## Li3NbO4 in I4/mmm, (100) surface, 10.2 Å film
optB88-vdW results
remark: doubtful: it includes the strain energy of another functional's geometry
surface energy per unit area: 0.78 J/m^2

## Nb4InC2Se in P-6m2, (11-20) surface, 6.5 Å film
hybrid DFT (HSE06) results
N(E) within ~0.2 eV of E_F: 0.493 states/eV per atom

## Sr₂UCu₂S₅ in C2/m, no. 12
DFT-PBEsol results
largest on-site spin moment: 1.733 Bohr magnetons

## Mg4In5Ga in P-1, (100) surface, 10.2 Å film
r2SCAN+D3(BJ)-ATM results
N(E) within ~0.2 eV of E_F: 0.426 states/eV per atom